First-principles data

crystal	space group	system	theory	remark	result	experiment
K₂MgGeS₄	I4̄2m	-	PBEsol	-	unit-cell parameter a 7.633 Å; unit cell dimension c 6.377 Å; crystallographic density Dx 2.711 g/cm³; mean nearest-neighbour distance 2.508 Å	-
TaGe2	Pnma	+1.5% uniaxial strain along [100]	r²SCAN	-	calculated band gap 0.00 eV	unstrained TaGe2 (phase not stated): band gap 0 eV (metallic, no gap)
LiY₂Cu₂	P4/mbm	at a pressure of 4 GPa	HISS	-	calculated band gap 0.00 eV	-
Ni₃Cu₂Zn₃	Immm	+3% equibiaxial strain in (001)	PET-OMat-S (machine-learned potential)	-	V/N 12.5 Å³/atom	-
HfCuPb	Pnma	+1% biaxial strain in the (100) plane	MACE-MPA-0 (machine-learned potential)	doubtful: it relaxed to a cell whose proportions differ from the given one's by over 8%	V/N 20.0 Å³/atom	-
AlAg	Pmma	-	RPA@r²SCAN	-	formation energy per atom -0.01 eV atom⁻¹	-
AlCrRh₄Ga₂	P4/mmm	-	r²SCAN	-	density of states within about 0.4 eV of the Fermi energy 0.454 states/eV per atom; highest spin moment of any atom 3.124 μ_B	-
BaMgBiF	P4/nmm	-	PBEsol	doubtful	hole effective mass mh* harmonically averaged over directions 0.330 m0	-
B-Ta₂O₅	-	uniaxial ε_[100] = +2.25%, ε⊥ = 0	HSE06	-	mean nearest-neighbour distance 1.899 Å; shortest Ta–X distance (X in the first shell) 1.841 Å; d_max from Ta to its first coordination shell 2.170 Å	-
NaPb4Ta3O12	Im-3m	-	PBEsol	-	hole effective mass mh* harmonically averaged over directions 0.546 m0; modulus of rigidity (Hill average) 72.05 GPa; Young's modulus E in the Hill approximation 185.9 GPa; C11 281.9 GPa; C12 80.38 GPa	-
Sn₃As₄	P4̄3m	at a pressure of 1 GPa	r²SCAN	-	V/N 27.5 Å³/atom	-
KPbTa₂O₆	Fm3̄m	-	r²SCAN	-	density of states within about 0.2 eV of the Fermi energy 0.242 states/eV per atom	-
Mn₃Co₃Pt₂Ni₂	P4mm	-	PET-OMat-S (machine-learned potential)	-	V/N 12.8 Å³/atom	-
Cr4Al	I4/m	-	HSE06	-	minimum optical phonon frequency ω_min at the Γ point (imaginary modes negative) 248.2 cm⁻¹	-
WRu₆Ti₅	Cmmm	-	optB86b-vdW	-	density of states within about 0.4 eV of the Fermi energy 0.819 states/eV per atom	-
Hg₇Cu	I4/mmm	-	vdW-DF3-opt2	-	density of states within about 0.2 eV of the Fermi energy 0.302 states/eV per atom	-
C₂₆H₁₂F₆P₂S₄	P1̄	-	rVV10	doubtful	electron effective mass m* 3.62 m0	-
Sn₄SO₇	R3	-	MACE-MPA-0 (machine-learned potential)	without LO-TO splitting	top zone-centre optical mode 583 cm⁻¹	-
Ag₃CrH₆	C2/m	-	PBEsol	-	net spin moment 0.30 Bohr magnetons per atom	-
FeCSi	C2/m	lattice fixed to that of FeBSi	r²SCAN	-	net spin moment 0.52 Bohr magnetons per atom	-
CaZnO₂	Pmmn	-	mBJ	-	calculated minimum direct band gap 4.906 eV	-
GdCr₄C₄	I4/m	-	SevenNet-0 (machine-learned potential)	without LO-TO splitting	top zone-centre optical mode 654 cm⁻¹	-
Ag3In2Sn3	R-3m	-	HISS	doubtful: it relaxed to a cell whose proportions differ from the given one's by over 8%; without LO-TO splitting	top zone-centre optical mode 180 cm⁻¹	-
Ir2PtNi	P4/mmm	-	mBEEF	-	V/N 13.0 Å³/atom	-
ZrTiIr₄Cu₂	P4/mmm	at a pressure of 8 GPa	r²SCAN	-	dilatation ΔV/V -2.979 %	-
C₃H₂F₆O₄S₂	P2₁	-	HSE06+D3	-	shortest S–X distance (X in the first shell) 1.413 Å; d_max from S to its first coordination shell 1.419 Å	-
TaRhCoZn	F4̄3m	+1.2% equibiaxial strain in (110)	PBEsol	-	V/N 13.7 Å³/atom	-
CoCl3	R-3	-	RPA@r²SCAN	-	relative energy E_rel (reference: C2/m structure) 2.42 meV/atom	-
C₆H₂F₂N₂O	P2₁2₁2₁	-	rVV10	doubtful	hole effective mass mh* harmonically averaged over directions 7.857 m0	-
TaW₅Mo	Fmm2	-	r²SCAN+rVV10	-	density of states within about 0.2 eV of the Fermi energy 0.381 states/eV per atom	-
Zr₂CrAg	P4/mmm	-1% equibiaxial strain in (001)	r²SCAN	-	unit-cell parameter a 3.191 Å; unit cell dimension c 7.253 Å; crystallographic density Dx 7.696 g/cm³; mean nearest-neighbour distance 2.822 Å; shortest Cr–X distance (X in the first shell) 2.743 Å; d_max from Cr to its first coordination shell 2.743 Å	-
Ti5MoCo4	P4/mmm	+1.5% biaxial strain in the (001) plane	r²SCAN	-	V/N 13.7 Å³/atom	-